crystal	symmetry	case	functional	result
Cs2LaV2O7 (cesium lanthanum vanadium oxide)	P-1, triclinic	-	PBE+U	maximum local spin moment 1.010 Bohr magnetons
Pd6GeSi2	P-62m	+1% biaxial strain in the (0001) plane	DFT (PBE)	calculated energy gap 0.00 eV